SrYAgSe3 in Cmcm | BEEF-vdW | direction-averaged hole mass m_h (harmonic mean): 0.453 m0
BaMgPH in P6_3mc | DFT-PBEsol | V/N: 22 Å3/atom
Ti4PtCu in Cmmm | r²SCAN+SOC | V/N: 16 Å3/atom
ordered Ta0.25Nb0.75B in Cm | DFT-PBEsol | V/N: 11 Å3/atom